Calculated properties

compound & symmetry & system & functional & remark & result \\
\hline
bare α-quartz SiO$_{2}$(0001) reconstructed into surface Si–O–Si bridges & - & etch step (*O)3SiF + H2O(g) → (*O)2SiF(OH) + *OH (H2O breaking the Si-O back bond; once the site has reacted with 1 HF), 1.44 nm² supercell & r2SCAN+rVV10 & charges from the smooth valence density & total Bader charge of the atoms that came from the gas (at the transition state) -0.05 e; total Bader charge of the atoms that came from the gas (with the products adsorbed) -0.13 e \\
Si$_{3}$N$_{4}$ with an overlayer of SiO$_{2}$ & - & N atom (bonded to 1 H at 1.01 Å and 2 Si at 1.70 Å; 3.1 Å from the defect's centre; 4.2 Å into the amorphous Si3N4 from the interface) at a Si dangling bond (backed by three N) with added Br (charge 0; 2.6 Å into the amorphous Si3N4 from the interface) in a stack & r2SCAN ΔSCF on HSE06 geometries & atoms' shifts narrowly missed their lab check; one small model of the interface & core-level N 1s binding-energy shift (relative to the mean line inside the amorphous Si3N4 without the defect) 0.13 eV \\
carbon & Fd$\bar{3}$m & Mg on a lattice site complexed with Be on a lattice site, charge 0, spin 1, about C3v symmetry, nucleus: C with 4 C at 1.53 to 1.54 Å, 2.39 Å from the atom with the most spin, mean of 6 alike & DD-PBE0 on HSE06 geometries & - & isotropic ¹³C hyperfine coupling a 11.4 MHz; axial ¹³C hyperfine coupling b (A∥ = a + 2b) 2.33 MHz; net spin on the atom (in its Voronoi cell) 0.033 electrons \\
zircon-type hafnium(IV) silicate & - & Ti replacing Hf complexed with P replacing Si, charge -3, spin 1, about C1 symmetry, nucleus: Si with 4 O at 1.65 to 1.74 Å and 1 P at 2.33 Å, 3.53 Å from the atom with the most spin & r2SCAN on HSE06 geometries & the isotropic part lacks core polarization & isotropic ²⁹Si hyperfine coupling a -6.76 MHz; axial ²⁹Si hyperfine coupling b (A∥ = a + 2b) -0.32 MHz \\
bare wurtzite ZnO(10-10) & - & ordered monolayer of the thiol C11H25NS (R-SH → RS* + H*, R = 11-aminoundecyl, H* on a surface anion), 3.98 molecules per nm², 2 per cell & r2SCAN+rVV10 on rev-vdW-DF2 geometries & this kind of calculation missed its lab check; such changes were mostly too negative & change in work function on coating (the step in the vacuum level, with no band bending) -0.22 eV \\
Si-site Al substitution at the coincidence interface joining Pnma NiSi(010) to two-layer graphene & - & solute replacing Si at its most open site, area per solute 1.13 nm², 4:21 surface unit-cell matching, misorientation 12.6°, graphene ε = 2.4% / 1% & r2SCAN+rVV10 & not checked against measurements; an idealized interface, with no sites tried inside the graphene & segregation energy from a substitutional site in bulk NiSi (negative if bound) -0.11 eV \\
monoclinic hafnium(IV) oxide & - & Zr replacing Hf complexed with Sc replacing Hf, charge 0, spin 1/2, about C1 symmetry, nucleus: O with 3 Hf at 2.03 to 2.16 Å, 2.76 Å from the atom with the most spin & HSE06 hybrid DFT & - & isotropic ¹⁷O hyperfine coupling a -8.54 MHz; axial ¹⁷O hyperfine coupling b (A∥ = a + 2b) -9.16 MHz; quadrupole coupling eQVzz/h of ¹⁷O -1.22 MHz; field-gradient asymmetry η 0.54; net spin on the atom (in its Voronoi cell) 0.052 electrons; net s spin on the atom (in its PAW sphere) 0.001 electrons \\
clean (111) surface of iridium & - & Se atom (bonded to 2 H, and to Ir of the surface) of intact adsorbed H2Se, at a coverage of 0.98/nm² & RPBE ΔSCF on r2SCAN+rVV10 geometries & not checked against measurements; at best metastable, as a reacted form is lower & core-level Se 3d5/2 binding-energy shift (relative to Se bonded to 2 H in gaseous H2Se, after adding the adsorbate-free surface's work function) -0.93 eV \\
adsorbed Cu monomer on C-modified Pt(111) (¼ ML C) & - & - & r2SCAN+rVV10 & the program warned about an electronic state; the added element's arrangement is assumed & distance to the nearest C atom (at its lowest site) 1.91 Å; height above the clean surface's outermost atom (at its lowest site) 0.94 Å; Bader charge (at its lowest site) 0.54 e; magnitude of its Hirshfeld spin moment (at its lowest site) 0.00 μB \\
hydrogen-terminated Si$_{0.5}$Ge$_{0.5}$ (100) in the 2×1 reconstruction with singly capped dimer atoms & - & recoil ejection of H from the surface, outward normal impulse on the hydrogen atom, bound to 1 surface silicon atom and recessed 0.08 Å from the highest atom, recoil energy 3.707 eV, one trajectory in a 1.22 nm² cell at 0 K & r2SCAN molecular dynamics & - & greatest force pulling the H back 2.88 eV/Å; rise of the H at the greatest force 0.53 Å; angle of its flight from the normal (as the H comes clear) 26 degrees; kinetic energy of its lateral motion (as the H comes clear) 0.04 eV; kinetic energy of the slab (as the H comes clear) 0.04 eV; largest displacement in the slab (as the H comes clear) 0.08 Å \\
amorphous Ga-Zn oxide (Ga:Zn = 1:5) & - & Zn atom (bonded to 5 O; to 4 O without the defect; 3.35 Å from the defect) at an O vacancy (charge +2; the missing O was bonded to 4 Zn; nearest metals Zn at 1.6 Å, Zn at 1.9 Å, Zn at 2.2 Å, Zn at 2.5 Å and Zn at 3.1 Å) & HSE06 on r2SCAN geometries & such values missed their lab check; a learned potential made the glass; includes a lasting rearrangement of the glass; the sign means little, as η is near 1 & quadrupole coupling C_Q of ⁶⁷Zn 20.0 MHz \\
2H-MoS2 & P63/mmc & O on S's site next to O on S's site, 2H polytype, at the measured lattice, charge 0, D3h symmetry, local vibrational mode: the 2nd highest of 4, shared by the defect's O and O & RPBE & - & harmonic wavenumber 512 cm-1 \\
Sn on Si's site near the interface of Si4O5N2 on Si(001) & - & 1.2 Å into the amorphous Si4O5N2 from interface 2, at a site bonded to 1 N + 3 O & r2SCAN meta-GGA & one site in one model; one charge is only metastable; includes a wider rearrangement of the stack; the same calculation in HSE06 missed its lab check & transition level above valence band of Si (0/-1) 2.64 eV; transition level above valence band of Si (0/-2) 1.57 eV \\
wurtzite-structure Al$_{0.67}$Sc$_{0.33}$N containing 2.08 at.% zinc and 2.08 at.% silicon relative to total cations & - & σ = 0, Al$_{30}$Sc$_{16}$SiZnN$_{48}$ SQS (one configuration), lowest path found for P reversal of 48 f.u., no constraint on the path & r2SCAN+rVV10 & - & volume per cation site (at the transition state) 23.20 Å³; c/a ratio (at the transition state) 1.510; calculated band gap (at the transition state) 3.17 eV \\
scandium- and tungsten-codoped Hf$_{0.5}$Zr$_{0.5}$O$_{2}$, space group Pbcn (No. 60), cation-site fractions 12.5% Sc and 6.25% W & - & zero stress, one Hf$_{13}$Zr$_{13}$Sc$_{4}$W$_{2}$O$_{64}$ special quasirandom structure (SQS) & DFT (PBEsol) & not checked against measurements & energy relative to the polar Pca21 phase 47.5 meV per formula unit \\
InAl$_{3}$As$_{4}$ & P$\bar{4}$3m & Sn replacing As, chemically ordered alloy & DD-RSH-CAM & this method missed its lab check & transition level above valence band (+1/0) 0.36 eV; transition level below conduction band (+1/0) 1.90 eV; transition level above valence band (0/-1) 0.80 eV; transition level below conduction band (0/-1) 1.46 eV \\